Computed values

Within r2SCAN on HSE06 geometries, Ni substituting for Al (NiAl) in AlN (charge -2, spin 1/2, about Cs symmetry, nucleus: Ni with 4 N at 2.06 to 2.18 Å, part of the defect and with the most spin) (remark: transition-metal guests' couplings missed their lab check; much of the isotropic part may be the PAW potential's error; the orbital term is left out, and may be large) is found to have a ⁶¹Ni isotropic hyperfine coupling constant a_iso of 49.8 MHz. Ni substituting for Ti (NiTi) in anatase TiO₂ (space group I4₁/amd, No. 141) (charge -2, spin 1, about D2d symmetry, nucleus: Ni with 6 O at 2.01 to 2.09 Å, part of the defect and with the most spin) was studied in PBEsol on HSE06 geometries (remark: transition-metal guests' couplings missed their lab check; much of the isotropic part may be the PAW potential's error; the orbital term is left out, and may be large), where its ⁶¹Ni isotropic hyperfine coupling constant a_iso equals 55.2 MHz. Interstitial Ni in alpha-Al2O3 (space group R-3c) (charge +3, spin 1/2, about Ci symmetry, nucleus: Ni with 6 O at 1.85 to 1.98 Å and 2 Al at 2.27 to 2.28 Å, part of the defect and with the most spin) was studied in PBEsol on HSE06 geometries (remark: transition-metal guests' couplings missed their lab check; much of the isotropic part may be the PAW potential's error; the orbital term is left out, and may be large), where its ⁶¹Ni isotropic hyperfine coupling constant a_iso equals 41.2 MHz. Ni substituting for Hf (NiHf) in HfSiO₄ (space group I4₁/amd, No. 141) (charge -2, spin 1, about C2v symmetry, nucleus: Ni with 6 O at 2.07 to 2.20 Å, part of the defect and with the most spin) was studied in PBEsol on HSE06 geometries (remark: transition-metal guests' couplings missed their lab check; much of the isotropic part may be the PAW potential's error; the orbital term is left out, and may be large), where its ⁶¹Ni isotropic hyperfine coupling constant a_iso equals 57.0 MHz.